First-principles data

SrZrAs$_2$O$_8$ (C2/m, monoclinic) was studied in DFT-PBEsol, where its G$_{VRH}$ equals 34.16 GPa, its E$_{VRH}$ equals 84.26 GPa, its frequency of the highest optical mode at Γ in the computed cell equals 920.9 cm-1, its Poisson's ratio (Voigt–Reuss–Hill average) equals 0.233, its longitudinal sound velocity v$_l$ (polycrystalline) equals 4.823 km/s and its transverse sound velocity v$_t$ of the polycrystalline aggregate equals 2.844 km/s.
La$_2$CN$_2$O$_2$ (P$\bar{3}$m1, trigonal) was studied in PET-MAD-S 1.6 (machine-learned potential), where its G$_{VRH}$ equals 20.05 GPa, its E$_{VRH}$ equals 56.37 GPa, its second-order elastic constant C$_{11}$ equals 139.1 GPa, its second-order elastic constant C$_{12}$ equals 71.76 GPa, its second-order elastic constant C$_{13}$ equals 76.66 GPa and its second-order elastic constant C$_{33}$ equals 171.2 GPa.